DFT results

compound, system, functional, remark, quadrupole coupling C_Q of ¹⁷O [MHz]
low-density amorphous InGaZnO4 (5.53 g/cm³), "O atom (bonded to 1 In, 1 Ga and 1 Zn; 2.69 Å from the defect) at an O vacancy holding one H (charge +1; as H on metal; the missing O was bonded to 2 In, 1 Ga and 1 Zn; nearest metals Ga at 1.7 Å, Zn at 2.0 Å, In at 2.6 Å, In at 2.9 Å and Ga at 3.2 Å)", LAK on r2SCAN geometries, such values missed their lab check; a learned potential made the glass, 5.25
amorphous In-Ga-Zn oxide (In:Ga:Zn = 5:1:3), "O atom (bonded to 3 In and 1 Zn at 2.00 to 2.22 Å), defect-free, quenched sample 2", HSE06 on r2SCAN geometries, "such values missed their lab check; a learned potential made the glass; the sign means little, as η is near 1", -2.47
a-InGaZnO (In:Ga:Zn = 2:1:1), "O atom (bonded to 3 In; 2.65 Å from the defect) at interstitial H (charge -1; as a hydroxyl; nearest metals Ga at 2.3 Å, Zn at 2.5 Å, In at 2.7 Å, In at 2.8 Å and Zn at 2.8 Å)", HSE06 on r2SCAN geometries, "such values missed their lab check; a learned potential made the glass; it may ionize in a larger cell; metals trap two of the electrons, and in HSE06 such forms are almost never as stable as charge +1; includes a lasting rearrangement of the glass", 4.86